First-principles data

formula; system; theory; remark; log10 θ_eq of the intact molecule at 250 °C, neglecting reactions
Ru(0001) + (2×2)-O_hcp at θ = 1/4; bis(ethylcyclopentadienyl)ruthenium adsorbed, 1.01 nm² supercell, gas pressure 10 Pa; transition-state theory on rev-vdW-DF2//r2SCAN+rVV10; "not checked against measurements; crowded by its periodic images"; -2.8
amorphous Si₃N₄, surface groups: 4.3 NH₂/nm² + 4.3 NH/nm²; "tetrakis(dimethylamido)hafnium adsorbed on a full inhibitor layer of CF3COOH (bound by CF3COOH + NH2* → C2O2F3* + NH3; 3.4 per nm²), less one molecule per cell,, 1.16 nm² supercell, gas pressure 10 Pa"; transition-state theory on optB88-vdW//r2SCAN+rVV10; "not checked against measurements; one patch of a glass that a learned potential made; the slab has a lower form; with estimated vibrations"; -5.9